Calculated properties

We ran GGA-PBEsol on MgCu8 in I4/mmm and found that its average DOS within approximately ±0.2 eV of the Fermi level is 0.301 states/eV per atom.